With HSE06 hybrid DFT, we obtain for La3SbTe2 [Immm] a calculated E_gap of 0.0 eV.
Calculations on Sn₂ZnMgAs₄ [I4̄, no. 82] with r2SCAN meta-GGA yield a calculated E_gap of 0.6 eV.
With HSE06 hybrid DFT, we obtain for BiAgRb₂Cl₆ [Fm3̄m, no. 225] a calculated E_gap of 2.7 eV.
With HSE06 hybrid DFT, we obtain for FeY₂SbO₇ [Imma, no. 74] a calculated E_gap of 3.4 eV.
With HSE06 hybrid DFT, we obtain for ZnAlAsS [Pmn21] a calculated E_gap of 2.5 eV.
Calculations on TiPbTeO₆ [P312, no. 149] with HSE06 hybrid DFT yield a calculated E_gap of 2.8 eV.
Calculations on MgHgSe2 [Pmn21] with r²SCAN+rVV10 yield a calculated E_gap of 0.9 eV.
Calculations on AlZr₃N [Cmcm, no. 63] with HSE06 hybrid DFT yield a calculated E_gap of 0.0 eV.
With HSE06 hybrid DFT, we obtain for Mo₅Y₃₆TeO₇₂ [P1̄, no. 2] a calculated E_gap of 3.7 eV.
Calculations on AgHg2AlSe4 [I-42m] with an optimally tuned hybrid with spin-orbit coupling yield a calculated E_gap of 1.2 eV.
With DD-r²SCANH with spin-orbit coupling, we obtain for CuSbP₂Te₆ [R3̄, no. 148] a calculated E_gap of 0.8 eV.
With r2SCAN meta-GGA, we obtain for AuNi₂Y₂ [Cmmm, no. 65] a calculated E_gap of 0.0 eV.
With HSE06 hybrid DFT, we obtain for CaHfTeO6 [P312] a calculated E_gap of 4.6 eV.
Calculations on LiAgTiF6 [P-31c] with HSE06 hybrid DFT yield a calculated E_gap of 4.0 eV.
Calculations on Bi3InS6 [P21/m] with HSE06 hybrid DFT yield a calculated E_gap of 1.8 eV.
Calculations on chalcopyrite SnBeAs₂ with HSE06 hybrid DFT yield a calculated E_gap of 1.3 eV.
Calculations on VCd8GaSn4Ge2P16 [I-4] (no spin) with r²SCANh yield a calculated E_gap of 1.1 eV.
Calculations on Li₂KAs [Pmmn, no. 59] with an optimally tuned hybrid with spin-orbit coupling yield a calculated E_gap of 2.0 eV.
Calculations on Cu2ZnSnTe2Se2 [C2] with HSE06 hybrid DFT yield a calculated E_gap of 0.7 eV.
Calculations on MoIn₆O₁₂ [R3̄, no. 148] with an optimally tuned hybrid with spin-orbit coupling yield a calculated E_gap of 3.9 eV.
With r²SCANh, we obtain for Cu16GaAl15Se16S16 [C2] a calculated E_gap of 2.5 eV.
With HSE06 hybrid DFT, we obtain for ErLiTe₂ [P4̄2₁m, no. 113] (remark: 4f levels left out) a calculated E_gap of 1.6 eV.
Calculations on Zn₂CdTe₃ [Cc, no. 9] with DD-r²SCANH with spin-orbit coupling yield a calculated E_gap of 1.9 eV.
With HSE06 hybrid DFT, we obtain for MoErO₄Cl [C2/m, no. 12] (remark: 4f levels left out) a calculated E_gap of 3.8 eV.